{"formula": "ZnMnSnO4", "sg": "P4122", "xc": "r²SCAN+U", "mean Bader charge (Zn) [e]": 1.34, "mean Bader charge (Mn) [e]": 1.51, "mean Bader charge (Sn) [e]": 2.52, "mean Bader charge (O) [e]": -1.34}
{"formula": "K5AgO2S", "sg": "P4/mmm", "xc": "r²SCAN+rVV10", "mean Bader charge (K) [e]": 0.79, "mean Bader charge (Ag) [e]": 0.18, "mean Bader charge (O) [e]": -1.29, "mean Bader charge (S) [e]": -1.56}
{"formula": "KBa2Al2F11", "sg": "I4/mmm", "xc": "DFT-r2SCAN", "mean Bader charge (K) [e]": 0.94, "mean Bader charge (Ba) [e]": 1.74, "mean Bader charge (Al) [e]": 2.63, "mean Bader charge (F) [e]": -0.88}
{"formula": "BiInO2", "sg": "P63/mmc", "xc": "DFT-r2SCAN", "mean Bader charge (Bi) [e]": 0.66, "mean Bader charge (In) [e]": 1.91, "mean Bader charge (O) [e]": -1.29}
{"formula": "Ti3Fe20B6", "sg": "Fm-3m", "xc": "DFT-r2SCAN", "mean Bader charge (Ti) [e]": 1.36, "mean Bader charge (Fe) [e]": 0.08, "mean Bader charge (B) [e]": -0.95}
{"formula": "LaPd2In2", "sg": "P2_1/m", "xc": "DFT-r2SCAN", "mean Bader charge (La) [e]": 1.58, "mean Bader charge (Pd) [e]": -0.98, "mean Bader charge (In) [e]": 0.19}
{"formula": "CuNiSbS4", "sg": "Imma", "xc": "DFT-r2SCAN", "mean Bader charge (Cu) [e]": 0.60, "mean Bader charge (Ni) [e]": 0.86, "mean Bader charge (Sb) [e]": 1.65, "mean Bader charge (S) [e]": -0.78}
{"formula": "NaTlSrCl6", "sg": "P-31c", "xc": "r²SCAN+rVV10", "mean Bader charge (Na) [e]": 0.89, "mean Bader charge (Tl) [e]": 1.41, "mean Bader charge (Sr) [e]": 1.64, "mean Bader charge (Cl) [e]": -0.66}
{"formula": "Sr2Ir3CuGe4", "sg": "P-4m2", "xc": "DFT-r2SCAN", "mean Bader charge (Sr) [e]": 1.40, "mean Bader charge (Ir) [e]": -1.15, "mean Bader charge (Cu) [e]": -0.01, "mean Bader charge (Ge) [e]": 0.17}
{"formula": "La3Ga", "sg": "P21/m", "xc": "DFT-r2SCAN", "mean Bader charge (La) [e]": 0.54, "mean Bader charge (Ga) [e]": -1.63}
{"formula": "Cm4NiRh3", "sg": "Pmm2", "xc": "DFT-r2SCAN", "mean Bader charge (Cm) [e]": 1.17, "mean Bader charge (Ni) [e]": -0.91, "mean Bader charge (Rh) [e]": -1.26}
{"formula": "PdAu3In3Sn3", "sg": "P3m1", "xc": "DFT-r2SCAN", "mean Bader charge (Pd) [e]": -0.73, "mean Bader charge (Au) [e]": -0.91, "mean Bader charge (In) [e]": 0.60, "mean Bader charge (Sn) [e]": 0.55}